Simulation summary

When orthorhombic KHg2F5 (Immm, #71) is calculated with r²SCAN, the ρ is 7.182 g cm⁻³, the mean NN distance is 2.346 angstrom, the a-axis length is 3.539 angstrom, the b lattice parameter is 5.937 angstrom, the lattice parameter c is 11.78 angstrom and the mean bond length between the Hg site and its 7 nearest neighbours is 2.367 angstrom. We ran r²SCAN on orthorhombic NaCuIn2Se4 (Ama2, #40) and found that its ρ is 4.765 g cm⁻³, its mean NN distance is 2.493 angstrom, its a-axis length is 8.242 angstrom, its b lattice parameter is 9.798 angstrom and its lattice parameter c is 10.91 angstrom.